Calculated properties

When Ge substituting for Ga (site 3 of 4) in indium gallium aluminum antimonide (InGa₄AlSb₆) in P3m1, No. 156 (1 in 12) is calculated with PBE+D3(BJ), the calculated occupied-unoccupied gap is 0.000 eV.